Computed values

amorphous SiO2 with 4.1 OH per nm², reaction O-H* + AlMe2(OiPr) → O-AlMe(OiPr)* + CH4 (AlMe2(OiPr) = isopropoxodimethylaluminium) at a full inhibitor layer of bis(dimethylamino)dimethylsilane (bound by SiMe2(NMe2)2 + H* → SiC4H12N* + C2H7N; 2.1 per nm²), 1.45 nm² cell by HSE06-D3(BJ)//r2SCAN+rVV10 (remark: not checked against measurements; one patch of a glass that a learned potential made; the slab has a lower form) => energy of the transition state with respect to the separated reactants -0.09 eV, activation energy Ea referenced to the adsorbed state 1.28 eV, change in transition-state energy on inhibition, inhibited minus uninhibited, most favourable site on each surface 1.03 eV, ΔE, separated reactants → adsorbed products -1.65 eV, ΔEr for non-interacting reactants going to non-interacting products -1.71 eV
W(110) (clean surface), reaction [C2H6N]* + HfI4 → I* + [C2H6N]HfI3 at a full inhibitor layer of bis(dimethylamino)dimethylsilane (bound by SiMe2(NMe2)2 → SiC4H12N* + C2H6N*; 1.3 per nm²), 1.48 nm² supercell by rev-vdW-DF2//r2SCAN+rVV10 (remark: not checked against measurements; an unconfirmed saddle) => energy of the transition state with respect to the separated reactants 0.26 eV, activation energy Ea referenced to the adsorbed state 0.76 eV